Calculated properties

Crystal	System	Theory	Remark	Quadrupole coupling C_Q of ⁶⁷Zn [MHz]	Field-gradient asymmetry η
amorphous In-Ga-Zn-O (In:Ga:Zn = 2:1:1)	Zn atom (bonded to 4 O at 1.94 to 2.01 Å), sample 8, generated by quenching, no defect introduced	DFT-r2SCAN	such values missed their lab check; a learned potential made the glass	-10.6	0.83
amorphous In-Ga-Zn-O (In:Ga:Zn = 2:1:3)	Zn atom (bonded to 4 O; 3.61 Å from the defect) at interstitial H (charge -1; as H on metal; nearest metals Zn at 1.7 Å, Zn at 1.9 Å, Zn at 2.5 Å, Zn at 2.8 Å and Zn at 3.1 Å)	DFT-r2SCAN	such values missed their lab check; a learned potential made the glass; usually not the lowest form at this charge; includes a lasting rearrangement of the glass; the sign means little, as η is near 1	22.8	0.91